[PBE] TlBi2(11-20) surface [P6/mmm], 8.6 Å film: mean distance to the nearest neighbour = 3.296 Å, distance between the film's outermost nuclei = 5.752 Å, shortest distance between two atoms = 3.212 Å
[rev-vdW-DF2] 1T-PtSe2 [P-3m1], Nb_Pt, under +1.5% of biaxial strain in the (0001) plane, 1 in 9: lattice constant a = 3.830 Å, lattice constant c = 5.028 Å, mean distance from the doped site to its 6 nearest neighbours = 2.635 Å, change in volume per atom = 2.711 %
[r2SCAN] ReWMo2P4I4 [Pm]: density of states within about 0.4 eV of the Fermi level = 0.514 states/eV per atom
[PBE] TaAs [I41md]: bulk modulus = 176 GPa